DFT results

polar Pca2₁ phase of Hf$_{0.5}$Zr$_{0.5}$O$_2$ with 6.25 cat.% C, cell relaxed to zero stress, single Hf$_{15}$Zr$_{15}$C$_2$O$_{64}$ SQS, all units switched together via the tetragonal structure
functional: r2SCAN+rVV10
remark: not checked against measurements; the tetragonal structure is distorted
ferroelectric switching barrier: 121.7 meV per formula unit
relative energy of the reversed state (initial state = 0, dopants not redistributed): -2.5 meV per formula unit
half the switched polarization along c: 50.2 μC/cm²

scission of surface-bound AlH(CH$_3$)$_2$Cl into surface-bound AlH(CH$_3$)Cl and CH$_3$ on the Al/Ir termination of IrAl(110)
functional: RPBE//rev-vdW-DF2
remark: a bond is so stretched that an adsorbate may be little more than its pieces; the barrier may be far too high, as the path may not begin at the reactant's lowest pose; no saddle, as the path falls straight to the products
barrier along the proposed path, relative to the adsorbed reactant: 0.24 eV

the aqueous oxidation of the Ge-Sn bond of GeH3-SnH3 (a cluster model of GeSn) by HO2⁻, 3 further explicit waters, etchant at 1 mol/L, one-step oxidation
functional: ωB97M-V/C-PCM//B3LYP-D4
remark: this method missed its lab check
Gibbs energy change ΔG for forming the prereaction complex from the separated reactants at 25 °C: 28.7 kJ/mol
Gibbs energy of the transition state relative to the separated reactants (Ge-O forms, Sn-O forms, Ge-Sn breaks, O-O breaks and H transfer, 25 °C): 96.6 kJ/mol
free energy of the product complex with respect to the isolated reactants at 25 °C: -327.0 kJ/mol

Al(CH3)2Cp adsorbed on Al-terminated RuAl(100)
functional: detailed balance with unit sticking on optB88-vdW//rev-vdW-DF2
remark: the same calculation in rev-vdW-DF2 missed its lab check on binding energies
log₁₀ of the desorption rate coefficient in s⁻¹ at 200 °C: 2.1
log₁₀ of the desorption rate coefficient in s⁻¹ at 300 °C: 5.1
log₁₀ of the desorption rate coefficient in s⁻¹ at 400 °C: 7.3

adsorbed MoI$_3$ on β-phase Mo$_2$N(001) with a mixed Mo–N termination
functional: optB88-vdW//rev-vdW-DF2
remark: the same calculation in rev-vdW-DF2 missed its lab check on binding energies; some starts fell apart, so it may be short-lived
adsorption free energy in the harmonic approximation at 200 °C and 10 Pa: -4.18 eV
adsorption free energy in the harmonic approximation at 300 °C and 10 Pa: -3.89 eV
adsorption free energy in the harmonic approximation at 400 °C and 10 Pa: -3.61 eV

aqueous cleavage of the Zn-O bond of Zn(OH)(H2O)2-OZn(OH)(H2O)2 (a cluster model of an oxide of In, Ga, Zn or Sn, such as IGZO or ITO) by Cl⁻, pathway with the entering group first bound to the metal, at 1 M etchant with 3 more explicit waters
functional: ωB97M-V/SMD//B3LYP-D4
remark: this method missed its lab check; includes the metal's uptake of water; the metal may hold too few waters; forms with a further bridge, which can be much lower, were left out
E$_{elec}$(RC) rel. to isolated reactants: -73.9 kJ/mol
electronic energy of TS1 (Zn–Cl bond formation) relative to the isolated reactants: -65.5 kJ/mol
electronic energy of the intermediate (bond intact, new non-water ligand on the metal) relative to separated reactants: -94.8 kJ/mol
electronic energy of TS2 (Zn-O bond cleavage and H transfer) relative to the separated reactants: -57.0 kJ/mol
product complex (PC) electronic energy relative to infinitely separated reactants: -86.4 kJ/mol

amorphous InGaZnO4, Zn atom (bonded to 4 O; 3.88 Å from the defect) at interstitial H (charge -1; as a hydroxyl; nearest metals Zn at 2.3 Å, Ga at 2.3 Å, In at 2.6 Å, Ga at 2.7 Å and Ga at 3.2 Å)
functional: r²SCAN
remark: not checked against measurements; a learned potential made the glass; it may ionize in a larger cell; metals trap two of the electrons, and in HSE06 such forms are almost never as stable as charge +1; includes a lasting rearrangement of the glass; without the cell's charged background, about 0.2 eV higher per unit of positive charge; with the core hole its sign may differ
ΔE$_B$(Zn 1s, initial state) with respect to the pristine-film Zn average: 0.35 eV
initial-state zinc 1s core-electron binding energy minus that of the same atom without the defect: 0.07 eV

Ge cluster model GeF$_3$-GeH$_3$ undergoing Ge-Ge oxidation by HO$_2$⁻ in water, multistep oxidation in 1 M etchant with 3 extra explicit solvent waters
functional: PBE0-D3(BJ)/SMD//B3LYP-D4
remark: this method missed its lab check
Gibbs energy change ΔG for forming the prereaction complex from the separated reactants at 25 °C: 33.4 kJ/mol
free-energy difference at 25 °C (first intermediate, an adduct, minus separated reactants): -41.9 kJ/mol
Gibbs energy ΔG of the 2nd intermediate (addition complex) relative to the infinitely separated reactants at 25 °C: -16.8 kJ/mol
ΔG(separated reactants → TS3, 25 °C) for Ge–O cleavage coupled with 2 H transfers: 5.5 kJ/mol
G(INT3, adduct) − G(separated reactants) at 25 °C: -53.9 kJ/mol
Gibbs free energy of the fourth intermediate (adduct) relative to the separated reactants at 25 °C: 10.2 kJ/mol

isolated neutral Sn–Pb atom pair, lowest potential curve found, separated-atom asymptote set to zero
functional: scalar-relativistic MP2
remark: not checked against measurements; lacks spin-orbit coupling, which matters here
pair potential V(r) at r = 1.2 Å: 144.9 eV
pair potential V(r) at r = 1.3 Å: 92.82 eV
pair potential V(r) at r = 1.4 Å: 59.62 eV
pair potential V(r) at r = 1.5 Å: 38.23 eV
pair potential V(r) at r = 1.6 Å: 24.31 eV
pair potential V(r) at r = 1.8 Å: 9.085 eV

Si(111), with one F on each top Si atom, etch step (*Si)3Si• + NF3(g) → (*Si)3SiF + NF2(g) (the dangling bond taking F from NF3), 1.15 nm² cell
functional: r2SCAN+rVV10
r(Si-F) at the TS, bond formed: 2.46 angstrom
F-N separation at the saddle point (bond broken in the reaction): 1.56 angstrom
lower bound on the imaginary frequency of the transition state: 399 cm⁻¹

OH-terminated amorphous Al$_2$O$_3$ (7.2 OH nm⁻²), inhibitor layer of 2,2,6,6-tetramethyl-3,5-heptanedione (enol) (bound by Hthd + OH* → C11H19O2* + H2O), slab cell with a surface area of 1.11 nm²
functional: optB88-vdW//r2SCAN+rVV10
remark: r2SCAN+rVV10 missed its lab check on layers' densities and losses; one patch of a glass that a learned potential made; the slab has a lower form
saturation coverage, until sites run out or further molecules gain over 1.0 eV less than the first: 1.8 molecules per nm²

oxygen vacancy near the a-Al$_2$O$_3$/a-InGaZnO$_4$ interface, 0.2 angstroms inside the InGaZnO$_4$ (amorphous) from interface 1
functional: r²SCAN
remark: one site in one model; a metastable level in HSE06; the glass itself may hold the carrier; the same calculation in HSE06 missed its lab check
(+1/0) charge transition level above the VBM of amorphous InGaZnO$_4$: 1.24 eV

HfO2 (Pca21), interstitial C
functional: DD-RSH-CAM
remark: a lower state may be missing; this method missed its lab check
(+2/+4) CTL above the VBM: 3.41 eV
(+2/+4) CTL below the CBM: 3.70 eV

reaction Si(CH3)3(N(C(CH3)(NCH3))(CH3))* → Si(CH3)2(N(C(CH3)(NCH3))(CH3))* + CH3* on Ru(0001)
functional: harmonic transition-state theory on rev-vdW-DF2
remark: this method missed its lab check on barriers
200 °C forward rate constant, log10(k/s⁻¹): 6.6
300 °C forward rate constant, log10(k/s⁻¹): 7.6
400 °C forward rate constant, log10(k/s⁻¹): 8.2
log10 k$_b$ (s⁻¹ per site, unit coverages) at 300 °C: -3.4
log10 of the reaction probability per gas-surface collision at 300 °C: 0.0

low-density a-SiO$_2$, one HF molecule
functional: r2SCAN on r2SCAN+rVV10 geometries
remark: not checked against measurements; the glass is a bond-switching model; in some cells one of the path's saddles is unconfirmed, so the barrier may be too low, or a lower path may be missing
permeation energy barrier ΔE$_{perm}$ (top of the easiest pathway through the glass, with the free gas as zero), median value for 5 cells: -0.13 eV
median percolation barrier for diffusion through 5 glass cells, each measured from its deepest site: 0.25 eV

magnesium oxide (Fm-3m), substitutional technetium impurity at the magnesium site (Tc$_{Mg}$), charge-state-specific ground-state geometry
functional: DD-r2SCAN
remark: not checked against measurements
relaxation volume (charge state +1, electron reservoir at the VBM): 3.2 Å³
V$_{rel}$ (q = +1, E$_F$ = CBM): 13.6 Å³

one Cr atom on defect-free freestanding single-layer GaS, transition-state structure for through-plane migration across the sheet
functional: r2SCAN+rVV10
out-of-plane distance from the centre plane of the sheet: 1.43 angstrom
Q$_B$(Cr): 0.84 e
Hirshfeld spin moment of Cr: 3.40 Bohr magnetons
net spin moment: 4 Bohr magnetons
shortest Cr-Ga distance: 2.26 angstrom
shortest Cr-S distance: 2.36 angstrom

gas-phase reaction ZrCp(OEt)3 → ZrCp(OEt)2 + OEt
functional: a collision-limit estimate on ωB97M(2)//PBE0-D3(BJ)
remark: not checked against measurements
log10 of the upper-bound first-order rate constant (s⁻¹) in the high-pressure limit at 200 °C: -29.1
log10 of the upper-bound first-order rate constant (s⁻¹) in the high-pressure limit at 300 °C: -20.4
log10 of the upper-bound first-order rate constant (s⁻¹) in the high-pressure limit at 400 °C: -14.3

isolated neutral I–Bi atom pair, lowest potential curve found, separated-atom asymptote set to zero
functional: scalar-relativistic ωB97M-V
remark: not checked against measurements
pair potential V(r) at r = 0.9 Å: 617.7 eV
pair potential V(r) at r = 1 Å: 394.5 eV
pair potential V(r) at r = 1.1 Å: 255.7 eV

W(110) with 3.5×10¹⁴ F/cm² on its terrace, etch step *WOF + *F → WOF2(g) (the W is an adatom, and takes F from the terrace), A = 1.13 nm² per surface cell
functional: r2SCAN+rVV10
remark: not checked against measurements
surface reaction energy before product desorption: 0.55 eV

isolated neutral Sb–Tl atom pair, lowest-energy electronic solution found, head-on encounter, energy as E$_{CM}$
functional: scalar-relativistic CCSD(T)
remark: not checked against measurements; lacks spin-orbit coupling, which matters here
distance of closest approach at 1 eV: 2.196 angstrom
distance of closest approach at 3 eV: 2.042 angstrom
distance of closest approach at 10 eV: 1.810 angstrom
distance of closest approach at 30 eV: 1.565 angstrom
distance of closest approach at 100 eV: 1.287 angstrom

Ruddlesden-Popper Sr3Ti2O7 with 2 La for Sr and 2 Sc for Ti in 2 formula units, lowest arrangement found, stress-free, space group P-1, the ideal Ruddlesden-Popper cell's axes a ≤ b, single domain at 0 K and fixed strain
functional: PBEsol
remark: the same calculation in r2SCAN+rVV10 missed its lab check
dielectric constant along a between fields of ±1 MV/cm: 40.7
ΔP$_a$ at E = 1 MV/cm: 3.51 μC/cm²
energy stored per unit volume at 1 MV/cm in the a direction: 1.75 J/cm³

isolated neutral Nb–Ba atom pair, lowest potential curve found, separated-atom asymptote set to zero
functional: scalar-relativistic LDA
remark: not checked against measurements
pair potential V(r) at r = 1.4 Å: 50.73 eV
pair potential V(r) at r = 1.5 Å: 32.59 eV
pair potential V(r) at r = 1.6 Å: 20.41 eV
pair potential V(r) at r = 1.8 Å: 6.868 eV
pair potential V(r) at r = 2 Å: 0.950 eV
pair potential V(r) at r = 2.2 Å: -1.152 eV

gas-phase DI channel e⁻ + BCl$_2$(OH) → 2e⁻ + BCl(OH)⁺ + Cl
functional: CCSD(T)//ωB97X-D3(BJ)
remark: not checked against measurements
0 K thermochemical threshold energy: 12.19 eV